Calculated properties

Formula; Symmetry; System; Method; Remark; Result
trigonal PdAuAgSn2; P3m1, no. 156; -; WC; -; density of states within about 0.2 eV of the Fermi level 0.327 states/eV per atom
Sr2Co3Ge; R-3m; -; DFT-PBEsol; -; "density of states within about 0.2 eV of the Fermi level 1.199 states/eV per atom; spin polarisation near the Fermi level -55.93 %; shear modulus (Hill average) 25.84 GPa; Young's modulus (Hill average) 69.89 GPa; elastic constant C11 140.9 GPa; elastic constant C12 71.42 GPa"
hexagonal SrPtZn; P-6m2, no. 187; -; mBEEF; -; density of states within about 0.2 eV of the Fermi level 0.384 states/eV per atom
tetragonal HfRuCuSi2; I-4m2, no. 119; -; DFT-PBEsol; -; "density of states within about 0.2 eV of the Fermi level 0.650 states/eV per atom; shear modulus (Hill average) 70.19 GPa; Young's modulus (Hill average) 187.5 GPa; elastic constant C11 239.3 GPa; elastic constant C12 161.4 GPa; elastic constant C13 155.5 GPa"
tetragonal W3GeSi2; P4/mmm, no. 123; -; DFT-PBEsol; -; "density of states within about 0.2 eV of the Fermi level 0.951 states/eV per atom; Drude plasma energy (mean over directions) 6.769 eV; Drude plasma energy (in the basal plane) 7.277 eV; Drude plasma energy (along c) 5.616 eV; resistivity times mean free path, ρλ (mean over directions) 5.939 10⁻¹⁶ Ω m²; resistivity times mean free path, ρλ (in the basal plane) 5.223 10⁻¹⁶ Ω m²"
Si4C3Ge; Pmm2; at 12 GPa; DFT (LDA); -; density of states within about 0.2 eV of the Fermi level 0.098 states/eV per atom
tetragonal MgScZnPt; P4mm, no. 99; -; DFT (r2SCAN); -; "density of states within about 0.2 eV of the Fermi level 0.484 states/eV per atom; Drude plasma energy (mean over directions) 5.812 eV; Drude plasma energy (in the basal plane) 5.799 eV; Drude plasma energy (along c) 5.838 eV; resistivity times mean free path, ρλ (mean over directions) 10.47 10⁻¹⁶ Ω m²; resistivity times mean free path, ρλ (in the basal plane) 11.08 10⁻¹⁶ Ω m²"
trigonal CaScCu2Pb2; P-3m1, no. 164; +1.5% biaxial strain parallel to (0001), zero out-of-plane strain; DFT (r2SCAN); -; "density of states within about 0.2 eV of the Fermi level 0.435 states/eV per atom; mean in-plane stress, positive in tension 2.421 GPa"
tetragonal AgLaSn; I4/mmm, no. 139; -; SCAN; doubtful: the average over energy may be far from the value at the Fermi level itself, and can even change the other way; density of states within about 0.2 eV of the Fermi level 0.972 states/eV per atom
Ti2Ru3IrAl2; P4/mmm; -; r2SCAN+SOC; -; density of states within about 0.2 eV of the Fermi level 0.274 states/eV per atom
rhombohedral Zn3CdSSe3; R3m, no. 160; -; MS1; doubtful; density of states within about 0.2 eV of the Fermi level 0.249 states/eV per atom
Sn3S2Se2Te2; P3m1; on the lattice of Pt3S2Se2Te2; DFT (LDA); doubtful: it relaxed to a cell whose proportions differ from the given one's by over 8%; density of states within about 0.2 eV of the Fermi level 0.339 states/eV per atom
tetragonal BaLi2AgZn; I4mm, no. 107; -; hybrid DFT (HSE06); -; "density of states within about 0.2 eV of the Fermi level 0.463 states/eV per atom; shear modulus (Hill average) 10.53 GPa; Young's modulus (Hill average) 27.06 GPa; elastic constant C11 31.72 GPa; elastic constant C12 13.86 GPa; elastic constant C13 16.84 GPa"
Cr2FeAl; Pmmm; +2.4% biaxial strain in the (001) plane, other dimensions held; DFT-PBEsol; doubtful; "density of states within about 0.2 eV of the Fermi level 0.876 states/eV per atom; mean Fermi velocity 2.182 10⁵ m/s; spin polarisation near the Fermi level -73.52 %; largest spin moment on one atom 1.549 μB; energy relative to the unstrained cell 17.99 meV/atom; mean in-plane stress, positive in tension 9.895 GPa"
monoclinic Ta6O; C2/m, no. 12; (001) in-plane biaxial strain of +2.4%; rVV10; -; density of states within about 0.2 eV of the Fermi level 0.518 states/eV per atom
trigonal ZrNi2P2; P-3m1, no. 164; -; DFT (LDA); doubtful: the average over energy may be far from the value at the Fermi level itself, and can even change the other way; density of states within about 0.2 eV of the Fermi level 0.707 states/eV per atom
orthorhombic PdNi2AgSn2; Cmmm, no. 65; (100) in-plane biaxial strain of +0.8%; HSE12s; -; "density of states within about 0.2 eV of the Fermi level 0.351 states/eV per atom; energy relative to the unstrained cell 1.219 meV/atom; mean in-plane stress, positive in tension 0.942 GPa"
orthorhombic ZnBiTe; Pmn2_1, no. 31; constrained to the NiBiTe lattice; DFT-PBEsol; doubtful; density of states within about 0.2 eV of the Fermi level 0.396 states/eV per atom
tetragonal NbAg4; I4/m, no. 87; -; DFT-PBEsol; -; "density of states within about 0.2 eV of the Fermi level 0.977 states/eV per atom; shear modulus (Hill average) 37.62 GPa; Young's modulus (Hill average) 103.7 GPa; elastic constant C11 179.6 GPa; elastic constant C12 118.6 GPa; elastic constant C13 127.8 GPa"
cubic CdLa3O; Pm-3m, no. 221; under uniaxial strain of -1% in the [110] direction; optB88-vdW; doubtful; density of states within about 0.2 eV of the Fermi level 0.677 states/eV per atom
tetragonal Zn4CuSi; P4/mmm, no. 123; -; hybrid DFT (HSE06); -; density of states within about 0.2 eV of the Fermi level 0.234 states/eV per atom
trigonal BaMgAg2Al2; P-3m1, no. 164; -; r2SCAN-L; -; density of states within about 0.2 eV of the Fermi level 0.469 states/eV per atom
tetragonal SrMg2PtGa; I4mm, no. 107; -; DFT (LDA); -; density of states within about 0.2 eV of the Fermi level 0.540 states/eV per atom
tetragonal VPd7; I4/mmm, no. 139; -; r2SCAN+rVV10; -; density of states within about 0.2 eV of the Fermi level 0.910 states/eV per atom
monoclinic CoPtSe4; P2/m, no. 10; ε = +3% along [010], all other strain components zero; hybrid DFT (HSE06); -; density of states within about 0.2 eV of the Fermi level 0.233 states/eV per atom
In5Al; C2/m; -; HSE12s; doubtful: it relaxed to a cell whose proportions differ from the given one's by over 8%; density of states within about 0.2 eV of the Fermi level 0.383 states/eV per atom
rhombohedral ordered Sn0.25Ge0.75; R3m, no. 160; (0001) in-plane biaxial strain of +0.5%; optB88-vdW; -; "density of states within about 0.2 eV of the Fermi level 0.090 states/eV per atom; energy relative to the unstrained cell 0.567 meV/atom; mean in-plane stress, positive in tension 0.604 GPa"
trigonal ZrWN; P31m, no. 157; -; DFT (LDA); -; density of states within about 0.2 eV of the Fermi level 0.329 states/eV per atom
monoclinic Zn2ScPd2; C2/m, no. 12; -; BEEF-vdW; -; density of states within about 0.2 eV of the Fermi level 0.462 states/eV per atom
orthorhombic ordered Hf0.5Zr0.5B2; Pmmm, no. 47; -; DFT (LDA); -; density of states within about 0.2 eV of the Fermi level 0.091 states/eV per atom
LaAlGe2; P-3m1; -; DFT-PBEsol; -; "density of states within about 0.2 eV of the Fermi level 0.377 states/eV per atom; shear modulus (Hill average) 27.94 GPa; Young's modulus (Hill average) 74.31 GPa; elastic constant C11 102.8 GPa; elastic constant C12 66.64 GPa; elastic constant C13 49.83 GPa"
tetragonal HfV2CN2; I4mm, no. 107; -; optPBE-vdW; -; density of states within about 0.2 eV of the Fermi level 0.602 states/eV per atom